one chlorine atom introduced into the amorphous Ru₈₀P₂₀ structure, one cell, maximum saddle on the easiest long-range path, surrounding Ru at 2.25, 2.27, 2.29, 2.37 Å, zero-point energy excluded by r2SCAN meta-GGA (remark: not checked against measurements; for H in metallic glasses such barriers are mostly above the measured ones; a learned potential made the glass) -> per-atom activation energy of the permeation coefficient with Cl₂ gas as the reference state 3.48 eV
Si₃N₄ (amorphous, with F and NH, rearranged), one impact of a neutral 50 eV Ar atom, incidence angle 0° from the normal, aiming point displaced 0.1 Å from the centre of the widest gap between the outermost atoms, closest approach of the incident line 0.24 Å to H 1.7 Å down and 0.37 Å to N 2.5 Å down from the top, substrate temperature 0 K, at the moment of largest force on the projectile by RPBE on r²SCAN geometries (remark: not checked against measurements; one trajectory, not a mean; a learned potential made the glass) -> potential energy with respect to the substrate at rest and the projectile at infinite separation 12.76 eV
InGaZnO₄ (amorphous, low density, 5.24 g/cm³), O atom (bonded to 2 In and 1 Zn; 3.61 Å from the defect) at an O vacancy with one H 2.8 Å away (charge -1; as H on metal; the missing O was bonded to 2 Ga and 2 Zn; the metals nearest to the vacant site are Ga at 1.5 Å, Ga at 1.6 Å, Zn at 2.5 Å, Zn at 2.8 Å and Ga at 3.6 Å) by r2SCAN meta-GGA (remark: such values missed their lab check; a learned potential made the glass; metals trap two of the electrons, and in HSE06 such forms are almost never as stable as charge +1) -> nuclear quadrupole coupling constant C_Q of ¹⁷O 3.18 MHz, ηQ 0.61
gas-phase reaction TaBr₃F₂ + HF → TaBr₂F₃ + HBr by transition-state theory with Eckart tunneling on ωB97M-V//ωB97X-D3(BJ) (remark: this method missed its lab check on rates) -> log10 P_rxn (per collision, T = 100 °C, high-pressure limit) -3.0, log10 P_rxn (per collision, T = 200 °C, high-pressure limit) -3.2, log10 P_rxn (per collision, T = 300 °C, high-pressure limit) -3.3, log10 P_rxn (per collision, T = 400 °C, high-pressure limit) -3.3